Computed values

the reaction RhCl2* → RhCl* + Cl* on Al/Rh-terminated RhAl(110)
functional: rev-vdW-DF2
remark: this method puts whole depositions too far uphill
reaction energy at infinite separation of the adsorbed species: 0.22 eV

a-InGaZnO (In:Ga:Zn = 2:2:1), In atom (bonded to 5 O and 1 H; to 5 O without the defect; 2.04 Å from the defect) at interstitial H (charge -1; as H on metal; nearest metals Ga at 1.8 Å, Zn at 1.9 Å, In at 2.0 Å, Ga at 3.3 Å and Zn at 3.7 Å)
functional: DFT-r2SCAN
remark: not checked against measurements; a learned potential made the glass; usually not the lowest form at this charge; without the cell's charged background, about 0.2 eV higher per unit of positive charge; with the core hole its sign may differ
In 1s BE shift (initial state only) vs. mean In BE of the defect-free film: -0.03 eV
initial-state chemical shift of the In 1s XPS binding energy from the same atom's defect-free value: 0.35 eV

gaseous SeCl3⁻, singlet, anion of: selenium trichloride
functional: ωB97X-D3(BJ)
zero-point vibrational energy: 0.080 eV

a-InGaZnO (In:Ga:Zn = 1:3:2), Ga atom (neighbours O at 1.80, 1.81, 1.89 and 1.89 Å; nearest metal Ga at 3.09 Å; 2.49 Å from the defect) at interstitial H (charge 0; as H on metal; nearest metals Zn at 1.9 Å, Zn at 2.5 Å, Ga at 2.5 Å, Zn at 2.7 Å and Ga at 3.0 Å)
functional: DFT-r2SCAN
remark: a learned potential made the glass; the structure isn't a minimum in HSE06; this form is never the stable one in HSE06
spin-up minus spin-down s-electron count in the atomic PAW sphere: -0.003 electrons
p component of the local spin magnetization in the PAW sphere: -0.004 electrons
net spin of d character in the atom's projector augmented-wave sphere: 0.000 electrons

CoAl (space group Pm-3m), Cl trapped at a vacancy of Al
functional: PBEsol on rescaled r2SCAN geometries
remark: not checked against measurements; run without spin, though r2SCAN would give the crystal moments; the small cell strains the interstitial, raising its energy
common logarithm of the vacancy content per matrix atom that puts half of the Cl in Cl–vacancy complexes at 100 °C: -73.5
common logarithm of the vacancy content per matrix atom that puts half of the Cl in Cl–vacancy complexes at 400 °C: -41.0
common logarithm of the vacancy content per matrix atom that puts half of the Cl in Cl–vacancy complexes at 800 °C: -26.0

β-Si3N4, B in an interstitial position (B_i), using elemental reference phases for the atomic chemical potentials
functional: rev-vdW-DF2 with HSE06 band edges
remark: a lower state may be missing; the guest may have taken a host atom's site; not checked against measurements
defect formation energy E^f for a mid-gap Fermi level: 4.49 eV
thermodynamically stable charge state at E_F = E_VBM + E_g/2: 1 e

dissociative ionization of gaseous MoO2HCl by electron impact to give rearranged Mo(O)HCl⁺, neutral O and 2 outgoing electrons
functional: B2GP-PLYP-D3(BJ)//ωB97X-D3(BJ)
remark: not checked against measurements
thermodynamic threshold energy at 0 K: 15.32 eV

polar o-Hf0.5Zr0.5O2 with 6.25% of the cations replaced by Er and 1.56% of the O sites left vacant as compensation, (001) film, -2% biaxial strain, Hf15Zr15Er2O63 SQS cell, single domain, axis 1 = long axis, axis 3 ∥ P (fluorite reference)
functional: DFT-PBEsol
remark: not checked against measurements
piezoelectric tensor component e33: -0.77 C/m²
piezoelectric tensor component e31: -0.51 C/m²
piezoelectric tensor component e32: -1.57 C/m²
piezoelectric tensor component e15: 0.02 C/m²
piezoelectric tensor component e24: 0.84 C/m²

reaction Si2Cl6* → 2 SiCl3* on Ni/Si-terminated NiSi(111) precovered with 2.6 Si per nm², 1.16 nm² surface supercell
functional: rev-vdW-DF2
remark: this method missed its lab check on clean surfaces' barriers; only an estimate, as no saddle converged
forward activation barrier from the adsorbed reactant: 1.15 eV
transition-state level on the energy profile, with the gas-phase reactant as zero: 0.62 eV

W(110)/m-HfO2(010)/W(110) stack with 5.6 extra O atoms per nm², O atom (bonded to 3 Hf at 2.04 to 2.12 Å; 2.8 Å from the defect's centre; 4.5 Å into the monoclinic HfO2(010) from the electrode's outer plane) at Cl on O's site (2.1 Å into the monoclinic HfO2(010) from the electrode's outer plane) in a stack
functional: PBEsol ΔSCF on r2SCAN geometries
remark: atoms' shifts narrowly missed their lab check; one small model of the interface; includes a wider rearrangement of the stack; atoms move off their sites
O 1s core-level shift (CLS) referenced to the same atom in the defect-free cell: -0.70 eV
O 1s initial-state shift referenced to the same atom without the defect: -0.63 eV
O 1s ΔBE, final-state part (with defect minus without, same atom): -0.07 eV

P21/c ZrO2 co-doped with 12.5% Gd and 6.25% Ti on the cation sublattice, charge-compensated by vacancies on 3.12% of O sites, relaxed lattice parameters and positions (zero stress), one Zr26Gd4Ti2O62 SQS, no configurational averaging
functional: DFT-r2SCAN
remark: not checked against measurements
average ion-clamped dielectric constant ε_∞: 4.78

a-SiO2 between two W(110) contacts (1.8 extra O/nm²), O atom (bonded to 2 Si at 1.62 to 1.63 Å with an angle of 133°; 3.2 Å into the amorphous SiO2 from the electrode's outer plane) in a stack
functional: r2SCAN ΔSCF
remark: atoms' shifts narrowly missed their lab check; one small model of the interface; the stack has a lower, rebuilt form; the shift's zero is unsure by a few tenths of an eV
O 1s BE shift (reference: mean peak position in amorphous SiO2, 3–5.5 Å from the metal): -0.29 eV

TiBr4 adsorbed on H-terminated Si(100)-(2×1) with one H per dimer atom, molecular adsorbate, areal density 0.85 nm⁻²
functional: r2SCAN+rVV10
smallest interatomic distance between non-bonded adsorbate Ti and surface H atoms: 2.95 Å
maximum change in Br–Ti bond length upon adsorption: 0.007 Å

electron-impact fragmentation of CH2SiH3 gas into a rearranged SiH3CH⁺ cation and the atomic anion H⁻, parent molecule: silylmethyl radical
functional: PBE0-D3(BJ)//ωB97X-D3(BJ)
remark: not checked against measurements
thermodynamic threshold energy at 0 K: 10.42 eV

appearance of F⁺ from gaseous TiF(OH) under electron impact (co-products: Ti(OH) + 2 e⁻)
functional: B2GP-PLYP-D3(BJ)//ωB97X-D3(BJ)
remark: not checked against measurements; a ground state's spin is unsure
thermodynamic threshold energy at 0 K: 24.03 eV

gas-phase dissociative ionization e⁻ + Al(C5Me5) → Al + C5Me5⁺ + 2 e⁻
functional: ωB97M-V//ωB97X-D3(BJ)
remark: not checked against measurements
thermodynamic threshold energy at 0 K: 10.73 eV